Computed values

| Crystal | Space group | Functional | Remark | ΔH$_{mix}$ relative to KAgGa$_2$S$_4$ (I-42m) and KAgAl$_2$S$_4$ (I-42m) [meV atom⁻¹] |
|---|---|---|---|---|
| KAgAlGaS4 | I-4 | LAK | doubtful: it includes the strain energy of another functional's geometry | 0.373 |